DFT results

Within r2SCAN+rVV10, BMe3 adsorbed on amorphous SiO2 with 4.1 OH per nm² (molecular adsorbate, areal density 0.69 nm⁻²) (remark: this method missed its lab check; one small patch, and a learned potential made the glass; the surface is metastable, as it has a lower form) is found to have an adsorption energy (negative if bound) of -0.59 eV.
Pca2₁ Hf0.5Zr0.5O2 with 6.25% Al on cation sites, compensated by vacancies on 1.56% of O sites ((001) epitaxial film, biaxial strain of 0%, alloy modelled by one Hf15Zr15Al2O63 SQS, spatially uniform switching by oxygen transit through the metal planes, via Pbcm) was studied in r2SCAN+rVV10 (remark: not checked against measurements), where its switching barrier equals 146.1 meV per formula unit, its energy of the reversed state relative to the start, with the dopants left in place equals 12.6 meV per formula unit and its spontaneous polarization (half the charge switched along c) equals 72.6 μC/cm².
Within PBEsol Born charges, the cell's unreacted N-H bonds (4, held in place) around the step N-H* + HfCl4 → N-HfCl3* + HCl on saturated AlN(10-10) with one Al–NH2 bond per topmost Al and one N–H bond per topmost N (cell area 0.9 nm²) (remark: not checked against measurements; rough, from few k-points) is found to have a summed infrared intensity of their stretches (before the step, field normal to the surface) of 91 km/mol.
Within r2SCAN+rVV10//rev-vdW-DF2, HCN* → CN* + H* on the Mo/N-terminated β-Mo2N(001) surface (remark: not checked against measurements) is found to have a reaction energy (each species adsorbed separately) of -0.22 eV.
Within r²SCAN, the Sc vacancy on Al-terminated L12 Al3Sc(110) (most stable termination, unreconstructed) (remark: this method missed its lab check on pure metals' adatoms; a lower path may exist) is found to have a migration barrier (along [001]) of 2.28 eV and an activation energy of diffusion, formation plus migration (along [001], stoichiometric crystal at 300 °C) of 3.41 eV.
Within rev-vdW-DF2, CHOH adsorbed on Ru(0001) precovered with 9.8 CO per nm² (1.02 nm² cell) is found to have a shortest bond from adsorbate C to surface Ru of 2.06 Å, a shortest bond from adsorbate O to surface Ru of 2.23 Å, a C-H bond length within the adsorbate of 1.10 Å, a C-O bond length within the adsorbate of 1.43 Å and a O-H bond length within the adsorbate of 0.99 Å.
the aqueous conversion of [VO(O2)(H2O)4]⁺ (distorted pentagonal bipyramidal, singlet, ligand bound by 2 O) to [VO(O2)(H2O)3]⁺ (pentagonal pyramidal, singlet, ligand bound by 2 O) (balanced by liquid water; ligand, in any protonation state: peroxide) was studied in LC-ωPBE-D3(BJ)/SMD//B3LYP-D4 with no outer waters (remark: not checked against measurements), where its standard Gibbs energy change at 25 °C equals 16.2 kJ/mol.
the aqueous cleavage of the Ge-Si bond of GeH3-SiH3 (a cluster model of SiGe) by OH⁻ (3 further explicit waters, etchant at 1 mol/L, direct path with no adduct) was studied in LC-ωPBE-D3(BJ)/SMD//B3LYP-D4 (remark: this method missed its lab check; ωB97M-V's barriers for Ge and SiGe are far above those from measured etch rates), where its Gibbs energy barrier at 25 °C (largest rise from the reactants or any minimum reached first) equals 128.0 kJ/mol and its log10 of the Eyring rate per bond in s⁻¹ (25 °C, 1 mol/L of etchant) equals -9.6.
the IrCl(CO)3* + AlI3* → Ir(CO)3* + AlClI3* step on the (110) surface of IrAl with mixed Al/Ir termination was studied in r2SCAN+rVV10//rev-vdW-DF2 (remark: the same calculation in rev-vdW-DF2 missed its lab check; the barrier may be far too high, as the path may not begin at the reactant's lowest pose; only an estimate, as no saddle converged), where its activation barrier from the separately adsorbed reactants equals 0.84 eV.
Cl atom transfer from adsorbed SiCl3F to the Si-terminated Mo5Si3(110) surface, leaving SiCl2F* was studied in harmonic transition-state theory on RPBE//rev-vdW-DF2 (remark: the reactant is unbound in this method, so this means little), where its log10 of the forward rate constant in s⁻¹ (200 °C) equals 3.4, its log10 of the forward rate constant in s⁻¹ (300 °C) equals 4.9 and its log10 of the forward rate constant in s⁻¹ (400 °C) equals 6.0.
Within HSE06, O on N's site next to a vacancy of Ga in wurtzite GaN [P63mc] (charge -1, spin 1/2, about C1 symmetry) is found to have a net spin on all the Ga atoms of -0.01 electrons, a net spin on all the N atoms of 1.01 electrons and a net spin on all the O atoms of 0.00 electrons.
Within HSE06 ΔSCF on r2SCAN geometries, a hydroxyl's O at interstitial H (charge -1; with two electrons trapped on metals) in non-crystalline InGaZnO4 (remark: a learned potential made the glass; some sites may ionize in a larger cell; some sites aren't minima in HSE06; most sites include a lasting rearrangement of the glass; most sites are probably less stable than at charge +1) is found to have a scatter (1σ) of the core-level O 1s binding-energy shift (over 63 sites) of 0.48 eV.